* LiSr2AgP2 (space group P-6m2): PBEsol (remark: without LO-TO splitting) top zone-centre optical mode 407 cm-1
* Mg₂AuBaSi (space group #107): HSE06 DOS near E_F (about ±0.2 eV) 0.349 states/eV per atom
* Rb2VCl3F (space group Immm): r2SCAN (remark: not the ground state) formation energy from the elements -2.29 eV per atom
* Cu₅ScS (space group #123): LDA DOS near E_F (about ±0.2 eV) 0.520 states/eV per atom
* ScLa₃S₄ (space group #65): PBEsol electrical resistivity at 300 K 22.0 micro-ohm cm
* GaSrP (space group #129): OFR2 (remark: doubtful: it includes the strain energy of another functional's geometry) formation energy from the elements -0.74 eV per atom
* Nb₄Zr₂C₃ (space group #164): HSE06 DOS near E_F (about ±0.2 eV) 0.610 states/eV per atom
* CsZnCuSe2 (space group Cmme): DD-RSH-CAM theoretical VBM–CBM gap 3.84 eV
* Mg2ScPd2 (space group C2/m): HISS+SOC (remark: doubtful: it relaxed to a cell whose proportions differ from the given one's by over 8%) lowest zone-centre optic mode frequency (negative when imaginary) 84.30 cm-1
* delafossite AgAlO2 (space group R-3m): RPA@r²SCAN energy difference ΔE with respect to the P63/mmc phase 1.29 meV per atom
* GaKGeSeS₃ (space group #1): PET-OMat-S+D3(BJ) (machine-learned potential) lowest zone-centre optic mode frequency (negative when imaginary) 49.08 cm-1
* HfTeCl₂ (space group #160): PBEsol lowest zone-centre optic mode frequency (negative when imaginary) 101.1 cm-1, mean electronic dielectric constant ε_∞ 12.20, isotropically averaged refractive index n(λ → ∞) 3.493